First-principles data

B$_{\mathrm{i}}$ diffusion in monoclinic HfO$_{2}$ (path: the lowest for long-range travel along one line, charge +3) was studied in PBEsol (remark: a rival form or path lies close; not checked against measurements), where its migration volume (positive if pressure raises the barrier) equals -5.6 Å³, its slope of the migration barrier with tensile biaxial strain in the (001) plane equals -83 meV/% and its slope of the migration barrier with tensile strain under uniaxial stress along [100] equals 34 meV/%. Within PBEsol, Cu$_{\mathrm{i}}$ diffusion in cubic Sc$_{2}$O$_{3}$ (path: the lowest for long-range travel, charge +1) (remark: a rival form or path lies close; not checked against measurements) is found to have a migration volume (positive if pressure raises the barrier) of 0.5 Å³, a slope of the migration barrier with tensile biaxial strain in the (001) plane (minimum over orientations) of -28 meV/%, a slope of the migration barrier with tensile biaxial strain in the (001) plane (maximum over orientations) of 16 meV/%, a slope of the migration barrier with tensile strain under uniaxial stress along [110] (minimum over orientations) of -44 meV/% and a slope of the migration barrier with tensile strain under uniaxial stress along [110] (maximum over orientations) of 44 meV/%. Within PBEsol, B$_{\mathrm{i}}$ diffusion in fcc Ni (path: the lowest for long-range travel) (remark: the same calculation in RPBE missed its lab check) is found to have a migration volume (positive if pressure raises the barrier) of 1.8 Å³, a slope of the migration barrier with tensile biaxial strain in the (111) plane (minimum over orientations) of -175 meV/%, a slope of the migration barrier with tensile biaxial strain in the (111) plane (maximum over orientations) of 102 meV/%, a slope of the migration barrier with tensile strain under uniaxial stress along [100] (minimum over orientations) of -36 meV/% and a slope of the migration barrier with tensile strain under uniaxial stress along [100] (maximum over orientations) of 52 meV/%. Within PBEsol, Sn$_{\mathrm{i}}$ diffusion in zinc blende GaAs (path: the lowest for long-range travel, charge +2) (remark: a rival form or path lies close; the same calculation in r2SCAN missed its lab check) is found to have a migration volume (positive if pressure raises the barrier) of -2.0 Å³, a slope of the migration barrier with tensile biaxial strain in the (001) plane (minimum over orientations) of -11 meV/%, a slope of the migration barrier with tensile biaxial strain in the (001) plane (maximum over orientations) of 50 meV/%, a slope of the migration barrier with tensile strain under uniaxial stress along [110] (minimum over orientations) of -16 meV/% and a slope of the migration barrier with tensile strain under uniaxial stress along [110] (maximum over orientations) of 37 meV/%.